harmonic transition-state theory on optB88-vdW//rev-vdW-DF2 run on RhCl(CO)2* dissociation into RhCl(CO)* and CO* on Rh(211) with 7.5 preadsorbed NH per nm², cell cross-section 1.07 nm^2 (remark: the same calculation in rev-vdW-DF2 missed its lab check on clean surfaces' barriers; the layer rearranges into a higher form than its reference, and a lower one may exist; an adsorbed state may be short-lived; may be too fast, as any rise to the separated fragments isn't counted) finished: log10(k_1/s⁻¹), forward step, T = 200 °C = 10.8, log10(k_1/s⁻¹), forward step, T = 300 °C = 11.2, log10(k_1/s⁻¹), forward step, T = 400 °C = 11.5
harmonic transition-state theory on r²SCAN+rVV10//rev-vdW-DF2 run on the reaction SiHCl3* → SiCl3* + H* on Si-terminated MnP-type RhSi(011) (axes b < a < c) precovered with 7.6 Cl per nm², 1.58 nm² cell (remark: the same calculation in rev-vdW-DF2 missed its lab check on clean surfaces' barriers; the layer rearranges into a higher form than its reference, and a lower one may exist; may be too fast, as any rise to the separated fragments isn't counted) finished: log10(k_1/s⁻¹), forward step, T = 200 °C = 1.3, log10(k_1/s⁻¹), forward step, T = 300 °C = 3.0, log10(k_1/s⁻¹), forward step, T = 400 °C = 4.2, log10 γ (reaction probability per gas-phase collision with the surface, no blocking by the layer, 300 °C) = -10.3
harmonic transition-state theory on rev-vdW-DF2 run on CH3CH(CH3)OH* dissociation to CH3C(CH3)OH* + H* on N(CH3)2/Mo(110) with 4.5 N(CH3)2 species/nm², cell cross-section 1.12 nm^2 (remark: this method missed its lab check on clean surfaces' barriers; the layer rearranges into a higher form than its reference, and a lower one may exist; may be too fast, as any rise to the separated fragments isn't counted) finished: log10(k_1/s⁻¹), forward step, T = 200 °C = -6.5, log10(k_1/s⁻¹), forward step, T = 300 °C = -3.5, log10(k_1/s⁻¹), forward step, T = 400 °C = -1.4, log10 γ (reaction probability per gas-phase collision with the surface, no blocking by the layer, 300 °C) = -16.8
harmonic transition-state theory on optB88-vdW//rev-vdW-DF2 run on migration of the cyclo[C(CHCH3)CHCHCHCH] ligand from Ir(cyclo[C(CHCH3)CHCHCHCH])(cod)* onto the Ir(211) surface, leaving Ir(cod)*, cod: 1,5-cyclooctadiene (remark: the same calculation in rev-vdW-DF2 missed its lab check on barriers; an adsorbate's ring lies on the surface, and has nearly left its metal) finished: log10(k_1/s⁻¹), forward step, T = 200 °C = 6.7, log10(k_1/s⁻¹), forward step, T = 300 °C = 7.8, log10(k_1/s⁻¹), forward step, T = 400 °C = 8.6
harmonic transition-state theory on optB88-vdW//rev-vdW-DF2 run on the reaction Ru(acac)3* → Ru(CH3C(O)CHC(CH2)O)(acac)2* + H* on Ru(0001) precovered with 5.7 NH per nm², 1.59 nm² cell, acac: acetylacetonate (remark: the same calculation in rev-vdW-DF2 missed its lab check on clean surfaces' barriers; may be too fast, as any rise to the separated fragments isn't counted) finished: log10(k_1/s⁻¹), forward step, T = 200 °C = 10.6, log10(k_1/s⁻¹), forward step, T = 300 °C = 10.9, log10(k_1/s⁻¹), forward step, T = 400 °C = 11.1
harmonic transition-state theory on r²SCAN+rVV10//rev-vdW-DF2 run on elementary step Ti(CH3)2* → Ti(CH3)* + CH3* over the Si termination of C49-TiSi2(021) indexed with a < c < b (remark: the same calculation in rev-vdW-DF2 missed its lab check on barriers; a bond is so stretched that an adsorbate may be little more than its pieces) finished: log10(k_1/s⁻¹), forward step, T = 200 °C = 12.4, log10(k_1/s⁻¹), forward step, T = 300 °C = 12.5, log10(k_1/s⁻¹), forward step, T = 400 °C = 12.5
harmonic transition-state theory on r²SCAN+rVV10//rev-vdW-DF2 run on reaction AlH(Cp)* → AlH* + (Cp)* on Al-terminated NiAl(100) (remark: the same calculation in rev-vdW-DF2 missed its lab check on barriers; an adsorbate's ring lies on the surface, and has nearly left its metal; the barrier may be far too high, as the path may not begin at the reactant's lowest pose; no saddle, as the path falls straight to the products) finished: log10(k_1/s⁻¹), forward step, T = 200 °C = 7.9, log10(k_1/s⁻¹), forward step, T = 300 °C = 9.0, log10(k_1/s⁻¹), forward step, T = 400 °C = 9.8